Calculated properties

We ran r²SCAN on Ba2HfTiO6 (space group Fm-3m) and found that its density is 7.29 g/cm³, its energy above competing phases is 5 meV/atom and its cohesive energy is 6.74 eV/atom.
When 3R-molybdenum disulphide is calculated with r2SCAN+rVV10, the energy of formation is -0.99 eV/atom. In the lab, MoS2 (molybdenite, P63/mmc) shows a formation enthalpy of -271.8 kJ/mol (298.15 K).
When Pd₅GaP(112) (space group P4/mmm) is calculated with r²SCAN, the surface energy is 1.41 J/m2.
When LiBaPt (space group P4/nmm) is calculated with r2SCAN+rVV10, the net moment is 0.00 μB/atom.
We ran r²SCAN on LaPt₃(221) (space group Pm3̄m) and found that its surface energy is 0.99 J/m2.
When the (211) surface of Pd3US4 (space group Pm-3n) is calculated with r2SCAN+rVV10, the work function is 4.97 eV.
We ran r2SCAN+rVV10, averaged at 300 K on BiInF₈ (space group P6₂22) and found that its mean hole mass is 26.69 mₑ.
When USb₂O₆ (space group C2/m) is calculated with r2SCAN+rVV10, the exfoliation energy is 35.7 meV/Å².
When Pb₂MnO₆ (space group P312) is calculated with a learned potential, on a structure that the potential relaxed and DFT didn't, the volume by a learned potential, on a structure that it relaxed and DFT didn't is 11.87 Å³ per atom, the formation energy by a learned potential, on a structure that it relaxed and DFT didn't is -1.150 eV per atom and the energy above rivals by a learned potential, on a structure that it relaxed and DFT didn't is 102 meV per atom.
We ran HSE06+D3 on chalcopyrite zinc germanium phosphide (space group I4̄2d) and found that its theoretical least direct gap is 1.97 eV, its density is 4.28 g/cm³ and its energy above competing phases is -50 meV/atom. Measurements on it find a smallest direct gap of 2.39 eV (300 K, reflectance spectra) and a density of 4.175 g/cm³ (chalcopyrite).
When ScCu₄In (space group F4̄3m) is calculated with r²SCAN, the volume is 14.4 Å³/atom.
When CsScF₃ (space group R3̄m) is calculated with r2SCAN+rVV10, the density is 4.68 g/cm³ and the cohesive energy is 4.93 eV/atom.
When Pt₃B (space group Cm) is calculated with r²SCAN, the volume is 13.6 Å³/atom.
When Rb₆Ba₃P₄S₁₆ (space group I4̄c2) is calculated with r2SCAN+rVV10, the energy of formation is -1.31 eV/atom.
We ran HSE06 on K₂H₂TeO₅ (space group P1̄) and found that its theoretical least direct gap is 4.68 eV.
When GaN: the GaN(10−10) surface with 1 O and 3 H added, structure d10680 is calculated with r²SCAN, the energy from the start is -0.84 eV.